First-principles data

| Compound | Symmetry | Case | Method | Remark | Result |
|---|---|---|---|---|---|
| ordered Si<sub>0.25</sub>Ge<sub>1.75</sub>Mo | Pm | - | PET-OMAD-S (machine-learned potential) | - | shear modulus (Hill average) 108.8 GPa; Young's modulus (Hill average) 269.0 GPa; Poisson's ratio (Hill average) 0.236; longitudinal speed of sound in a polycrystal 6.138 km/s; transverse speed of sound in a polycrystal 3.609 km/s; elastic Debye temperature 480.3 K |
| Ti<sub>3</sub>NbSi<sub>2</sub>Ge<sub>2</sub> | Pmmm | pressurized to 5 GPa | rSCAN | - | calculated band gap 0.0 eV |
| AlMn<sub>2</sub>V | P4<sub>2</sub>/mmc | - | DFT (PBEsol) | doubtful: it includes the strain energy of another functional's geometry | formation energy -0.3 eV/atom |
| Pb<sub>2</sub>Si<sub>2</sub>CGe<sub>3</sub> | Pm | - | DFT (PBE) | - | density of states within about 0.2 eV of the Fermi level 0.132 states/eV per atom |